Compound & Symmetry & Case & Method & Remark & Isotropic ⁷⁵As hyperfine coupling a [MHz] & Axial ⁷⁵As hyperfine coupling b (A∥ = a + 2b) [MHz] \\
\hline
zinc-blende GaAs & F-43m & Be on Ga's site next to O on As's site, charge -1, spin 1/2, about Cs symmetry, nucleus: As with 4 Ga at 2.46 Å, 6.21 Å from the atom with the most spin, mean of 2 alike & HSE06 & this charge is never the stable one; the isotropic part lacks core polarization; in a test radical the isotropic part was over 25% off the all-electron value & 57.9 & 5.29 \\